First-principles data

| Crystal | Space group | Theory | Result |
|---|---|---|---|
| Ca3MgO4 | Pmmm | hybrid DFT (HSE06) | computed minimum direct energy gap 5.71 eV; computed Eg (with SOC) 5.62 eV |
| Al5Co4Nb | No. 123 | DFT (r2SCAN) | bulk modulus B 173 GPa |